BaCuCrAs2 (barium copper chromium arsenide) (I-4m2) was studied in DFT-HSE06, where its calculated bandgap equals 0.0 eV. Sc2BiAs (R-3m) was studied in PET-OMAD-S (machine-learned potential), where its bulk modulus K equals 74 GPa. Sc2N (scandium nitride) (P63mc) (+3.6% biaxial strain in the (11-20) plane) was studied in OFR2, where its mean atomic volume equals 17 Å³ per atom. Within DFT-r2SCAN, KScS2 (potassium scandium sulfide) (P-3m1) is found to have a CBM effective mass of 0.85 m_e. TaCoGe (tantalum cobalt germanide) (P4/nmm) was studied in AM05, where its mean density of states in a window of roughly ±0.2 eV centred on E_F equals 0.444 states/eV per atom. ZrHf2SSe5 (P3m1) (at 0.5 GPa) was studied in DSH, where its calculated bandgap equals 1.1 eV. GaAl3N4 (P-4m2) (-1% biaxial strain in the (100) plane) was studied in DFT-PBEsol, where its lowest zone-center optical phonon frequency (negative if imaginary) equals 182.5 cm^-1, its average κ_L at 300 K equals 122.1 W/m·K, its phonon thermal conductivity perpendicular to the c-axis at 300 K equals 146.6 W/m·K, its κ_L,c(300 K) equals 73.05 W/m·K and its directionally averaged lattice thermal conductivity at 300 K without isotope scattering equals 126.7 W/m·K. Within r2SCAN+D3(BJ), MgZn2Cl6 (magnesium zinc chloride) (C2/m) is found to have an average Zn-site bond length (6 nearest neighbors) of 2.459 Å. Within PET-OMat-S (machine-learned potential), BaPt2As (I-42d) is found to have a mean atomic volume of 29 Å³ per atom. Within optB88-vdW, CuInSnS4 (copper indium tin sulfide) (I-4) is found to have a formation energy of -0.6 eV/atom. Within rVV10, In3AsS2Se4 (Cm) (on the lattice of Sb3AsS2Se4) is found to have a calculated smallest direct gap of 0.363 eV. tetradymite-type Bi2Se2Te (+1.5% biaxial strain in the (0001) plane, other dimensions held) was studied in GFN1-xTB (tight binding), where its lowest zone-center optical phonon frequency (negative if imaginary) equals 50.85 cm^-1.